First-principles data

When Sr2MgZn2 in P4/mbm, no. 127 is calculated with r²SCAN, the wavelength (dip in reflectance) is 520 nm and the reflectance (dip in reflectance) is 47 %.